Computed values

With DFT (r2SCAN), we obtain for the Hf<sub>Ge</sub>-H<sub>i</sub> associate in hexagonal GeO<sub>2</sub> (charge +1, C1 symmetry, local vibrational mode: the 3rd highest of 3, mostly of atoms other than the defect's H, in a phonon gap) (remark: its lab check passed, but had no case like this; may lie within the host's longitudinal optical band) a harmonic vibrational wavenumber of 649 1/cm.
With DFT-LDA, we obtain for (Si, Ce):ZrO<sub>2</sub>, antipolar orthorhombic Pbca, Si/(all cations) = 3.12%, Ce/(all cations) = 3.12% (zero external stress, random alloy modelled by one Zr<sub>30</sub>SiCeO<sub>64</sub> SQS) (remark: not checked against measurements) a total energy difference with respect to the polar Pca2_1 polymorph of 2.1 meV per formula unit.
With harmonic transition-state theory on RPBE//rev-vdW-DF2, we obtain for *Al(CH<sub>3</sub>)<sub>2</sub>Cl<sub>2</sub> + *NiCl → *Al(CH<sub>3</sub>)Cl<sub>2</sub> + *Ni(CH<sub>3</sub>)Cl on Al-terminated Ni<sub>2</sub>Al<sub>3</sub>(10-11) (remark: the saddle is only one stage's, and another may be higher; DFT didn't follow the whole path) a log10 k<sub>fwd</sub> (s⁻¹ per site, unit coverages) at 200 °C of 7.7, a log10 k<sub>fwd</sub> (s⁻¹ per site, unit coverages) at 300 °C of 8.5, a log10 k<sub>fwd</sub> (s⁻¹ per site, unit coverages) at 400 °C of 9.0 and a log10 of the reverse rate constant in s⁻¹ at 300 °C, per site at unit coverages of 6.5.
With DFT-LDA, we obtain for Ruddlesden-Popper-type Sr<sub>4</sub>Hf<sub>3</sub>O<sub>10</sub> ((001) film, -2% epitaxial strain, P21/c phase, ideal RP cell axes, a ≤ b) (remark: the same calculation in r2SCAN+rVV10 missed its lab check; the Ruddlesden-Popper cell can't hold tilts that may lower it; r2SCAN+rVV10 missed a lab check of how strain shifts anatase's soft mode) a soft-mode wavenumber along a of 106 1/cm, a wavenumber of the soft transverse optical phonon polarised along b of 106 1/cm, a c-axis soft-mode frequency of 250 1/cm, a soft-mode fraction of the ionic dielectric tensor component ε<sub>ion</sub>,aa of 0.15, a proportion of the ionic dielectric response along b arising from the soft phonon of 0.15 and a ratio of the soft-mode dielectric strength to the ionic permittivity along c of 0.45.
With PBEsol ΔSCF on r²SCAN+rVV10 geometries, we obtain for a C atom (bonded to O and Co, and to 3 W of the surface; one of 2 alike) of intact adsorbed CoCp(CO)2 on bare (110)-oriented tungsten surface (at a coverage of 0.88/nm²) (remark: not checked against measurements; at best metastable, as a reacted form is lower) a C 1s binding energy plus the adsorbate-free surface's work function, minus the 1s binding energy of C bonded to O and Co in gas-phase CoCp(CO)2 of -3.08 eV.
Calculations on the F<sub>O</sub>-Zr<sub>Hf</sub> associate in monoclinic HfO<sub>2</sub> in P2<sub>1</sub>/c (charge 0, spin 1/2, on the O site with 3 Hf at a mean 2.08 Å, about C1 symmetry, nucleus: Hf with 7 O at 2.03 to 2.25 Å, 3.37 Å from the atom with the most spin) with hybrid DFT (HSE06) (remark: hardly checked against measurements for such a metal; the isotropic part lacks core polarization) yield a Hf-177 isotropic HFCC of -5.16 MHz and a ¹⁷⁷Hf dipolar HFC A<sub>dip</sub> (A∥ = A<sub>iso</sub> + 2A_dip) of 0.57 MHz.
Calculations on the C<sub>Si</sub>-C<sub>i</sub> associate in 4H-SiC (4H polytype, charge -1, spin 1/2, on the quasi-cubic site of Si, about Cs symmetry, nucleus: C with 1 C at 1.54 Å and 3 Si at 1.88 to 1.99 Å, 1.54 Å from the atom with the most spin) with PBEsol on HSE06 geometries yield a ¹³C isotropic hyperfine parameter a<sub>iso</sub> of -14.1 MHz, an axial component b of the carbon-13 hyperfine tensor (A∥ = a + 2b) of 2.57 MHz and a ∫(ρ↑ − ρ↓) dV over the atom's Voronoi cell of 0.033 electrons.
With PW6B95-D3(BJ)//ωB97X-D3(BJ), we obtain for the reaction of GeH<sub>3</sub>NH<sub>2</sub> with NH<sub>3</sub> to form GeH<sub>2</sub>(NH<sub>2</sub>)<sub>2</sub> and H<sub>2</sub> in the gas phase a heat of reaction ΔH at 298 K of -2.7 kJ mol⁻¹.